{"compound": "Rh₃V₅", "space_group": "P-4m2, no. 115", "system": "(112) surface plane", "method": "r²SCAN", "work function [eV]": 4.2}
{"compound": "Mo3Mn", "space_group": "P4/mmm", "system": "(111) surface", "method": "r²SCAN", "work function [eV]": 4.0}
{"compound": "PdSi₂P₃", "space_group": "Imm2, no. 44", "system": "(010) surface plane", "method": "r²SCAN", "work function [eV]": 5.7}
{"compound": "Ru₃VSi₂", "space_group": "P-3m1, no. 164", "system": "(10-10) surface plane", "method": "r²SCAN", "work function [eV]": 4.5}
{"compound": "W3Al", "space_group": "Pm-3n", "system": "(210) surface", "method": "r²SCAN", "work function [eV]": 4.6}
{"compound": "MnMo₂B₂", "space_group": "P4/mbm, no. 127", "system": "(201) surface plane", "method": "r2SCAN+rVV10", "work function [eV]": 4.7}
{"compound": "Ni₉ZrHf₂", "space_group": "P6₃/mmc, no. 194", "system": "(0001) surface plane, non-spin-polarized", "method": "r²SCAN", "work function [eV]": 4.9}
{"compound": "CuS₂", "space_group": "Pnma, no. 62", "system": "(100) surface plane", "method": "r2SCAN+rVV10", "work function [eV]": 5.3}
{"compound": "L21 Co₂MnTi", "system": "(331) surface plane", "method": "r²SCAN", "work function [eV]": 4.1}
{"compound": "FeMn", "space_group": "Pnma, no. 62", "system": "(010) surface plane, non-spin-polarized", "method": "GGA-PBEsol", "work function [eV]": 5.1}
{"compound": "MgZnBi", "space_group": "P-3m1", "system": "(10-12) surface", "method": "r2SCAN+rVV10", "work function [eV]": 4.5}
{"compound": "InPd₄Mn₃", "space_group": "Pmma, no. 51", "system": "(012) surface plane", "method": "r²SCAN", "work function [eV]": 4.5}
{"compound": "Co4Pd", "space_group": "C2/c", "system": "(20-1) surface", "method": "r2SCAN+rVV10", "work function [eV]": 5.0}
{"compound": "RuFe₃Y₂", "space_group": "R-3m, no. 166", "system": "(01-12) surface plane", "method": "r²SCAN", "work function [eV]": 3.2}
{"compound": "Al₆CuPd₃Fe₂", "space_group": "P4/mmm, no. 123", "system": "(113) surface plane", "method": "r²SCAN", "work function [eV]": 4.8}
{"compound": "Zn₂Hf₃", "space_group": "I4/mmm, no. 139", "system": "(105) surface plane", "method": "r²SCAN", "work function [eV]": 4.3}